First-principles data

Q: What does r2SCAN give for LaYSc4 [Cmcm] (remark: metallic, and in good metals electrons carry most of the heat)?
A: The ratio of bulk modulus to shear modulus is 1.43, the compressional wave velocity is 4.58 km s⁻¹, the transverse acoustic velocity is 2.75 km s⁻¹, the v_m is 3.05 km s⁻¹, the T_Debye is 299 K and the theoretical minimum κ_L is 0.61 W m⁻¹ K⁻¹.

Q: What does r2SCAN give for Sc3Cu2Au [P4/mmm] (remark: metallic, and in good metals electrons carry most of the heat)?
A: The ratio of bulk modulus to shear modulus is 2.31, the compressional wave velocity is 4.75 km s⁻¹, the transverse acoustic velocity is 2.49 km s⁻¹, the v_m is 2.78 km s⁻¹, the T_Debye is 317 K and the theoretical minimum κ_L is 0.79 W m⁻¹ K⁻¹.

Q: What does r2SCAN+rVV10 give for CsI2Br [Pnma]?
A: The ratio of bulk modulus to shear modulus is 1.97, the compressional wave velocity is 2.10 km s⁻¹, the transverse acoustic velocity is 1.15 km s⁻¹, the v_m is 1.29 km s⁻¹, the T_Debye is 110 K and the theoretical minimum κ_L is 0.20 W m⁻¹ K⁻¹.

Q: What does r2SCAN give for AgPS2 [R-3]?
A: The ratio of bulk modulus to shear modulus is 2.59, the compressional wave velocity is 3.62 km s⁻¹, the transverse acoustic velocity is 1.83 km s⁻¹, the v_m is 2.05 km s⁻¹, the T_Debye is 220 K and the theoretical minimum κ_L is 0.53 W m⁻¹ K⁻¹.

Task: estimate the r2SCAN result for Y6MoO12 [R-3].
Answer: ratio of bulk modulus to shear modulus 2.17, compressional wave velocity 6.85 km s⁻¹, transverse acoustic velocity 3.66 km s⁻¹, v_m 4.09 km s⁻¹, T_Debye 511 K and theoretical minimum κ_L 1.4 W m⁻¹ K⁻¹

Task: estimate the r2SCAN+rVV10 result for NiMnTe4 [P2/m] (remark: metallic, and in good metals electrons carry most of the heat).
Answer: ratio of bulk modulus to shear modulus 2.52, compressional wave velocity 3.10 km s⁻¹, transverse acoustic velocity 1.58 km s⁻¹, v_m 1.77 km s⁻¹, T_Debye 181 K and theoretical minimum κ_L 0.41 W m⁻¹ K⁻¹

Q: What does r2SCAN give for Hf2Rh3Pd3 [Pmmm] (remark: metallic, and in good metals electrons carry most of the heat)?
A: The ratio of bulk modulus to shear modulus is 2.12, the compressional wave velocity is 5.11 km s⁻¹, the transverse acoustic velocity is 2.75 km s⁻¹, the v_m is 3.07 km s⁻¹, the T_Debye is 368 K and the theoretical minimum κ_L is 0.95 W m⁻¹ K⁻¹.

Task: estimate the r2SCAN result for Mg4Ag3Al [P4/mmm] (remark: metallic, and in good metals electrons carry most of the heat).
Answer: ratio of bulk modulus to shear modulus 2.60, compressional wave velocity 4.44 km s⁻¹, transverse acoustic velocity 2.24 km s⁻¹, v_m 2.51 km s⁻¹, T_Debye 284 K and theoretical minimum κ_L 0.72 W m⁻¹ K⁻¹

Task: estimate the r2SCAN+rVV10 result for Sb2Se [C2/m] (remark: metallic, and in good metals electrons carry most of the heat).
Answer: ratio of bulk modulus to shear modulus 2.08, compressional wave velocity 3.88 km s⁻¹, transverse acoustic velocity 2.10 km s⁻¹, v_m 2.35 km s⁻¹, T_Debye 232 K and theoretical minimum κ_L 0.50 W m⁻¹ K⁻¹

Task: estimate the r2SCAN result for Au2ZrAl [Fm-3m] (remark: metallic, and in good metals electrons carry most of the heat).
Answer: ratio of bulk modulus to shear modulus 7.45, compressional wave velocity 3.88 km s⁻¹, transverse acoustic velocity 1.31 km s⁻¹, v_m 1.49 km s⁻¹, T_Debye 169 K and theoretical minimum κ_L 0.53 W m⁻¹ K⁻¹

Q: What does r2SCAN give for MnInCr4S8 [F-43m] (remark: metallic, and in good metals electrons carry most of the heat)?
A: The ratio of bulk modulus to shear modulus is 2.44, the compressional wave velocity is 5.70 km s⁻¹, the transverse acoustic velocity is 2.94 km s⁻¹, the v_m is 3.29 km s⁻¹, the T_Debye is 367 K and the theoretical minimum κ_L is 0.90 W m⁻¹ K⁻¹.

Q: What does r2SCAN give for La3Au2Sn2 [C2/m] (remark: metallic, and in good metals electrons carry most of the heat)?
A: The ratio of bulk modulus to shear modulus is 2.53, the compressional wave velocity is 3.44 km s⁻¹, the transverse acoustic velocity is 1.75 km s⁻¹, the v_m is 1.96 km s⁻¹, the T_Debye is 189 K and the theoretical minimum κ_L is 0.41 W m⁻¹ K⁻¹.

Q: What does r2SCAN give for Ba3Sc2WO9 [P-3m1]?
A: The ratio of bulk modulus to shear modulus is 1.59, the compressional wave velocity is 6.33 km s⁻¹, the transverse acoustic velocity is 3.70 km s⁻¹, the v_m is 4.10 km s⁻¹, the T_Debye is 507 K and the theoretical minimum κ_L is 1.3 W m⁻¹ K⁻¹.

Q: What does r2SCAN give for YGe [Pnma] (remark: metallic, and in good metals electrons carry most of the heat)?
A: The ratio of bulk modulus to shear modulus is 1.38, the compressional wave velocity is 5.34 km s⁻¹, the transverse acoustic velocity is 3.24 km s⁻¹, the v_m is 3.58 km s⁻¹, the T_Debye is 377 K and the theoretical minimum κ_L is 0.82 W m⁻¹ K⁻¹.

Q: What does r2SCAN+rVV10 give for C9H10O2 [P21]?
A: The ratio of bulk modulus to shear modulus is 2.22, the compressional wave velocity is 3.83 km s⁻¹, the transverse acoustic velocity is 2.03 km s⁻¹, the v_m is 2.27 km s⁻¹, the T_Debye is 328 K and the theoretical minimum κ_L is 1.0 W m⁻¹ K⁻¹.

Task: estimate the r2SCAN result for MgAg2Al2 [C2/m] (remark: metallic, and in good metals electrons carry most of the heat).
Answer: ratio of bulk modulus to shear modulus 2.92, compressional wave velocity 4.66 km s⁻¹, transverse acoustic velocity 2.26 km s⁻¹, v_m 2.54 km s⁻¹, T_Debye 292 K and theoretical minimum κ_L 0.76 W m⁻¹ K⁻¹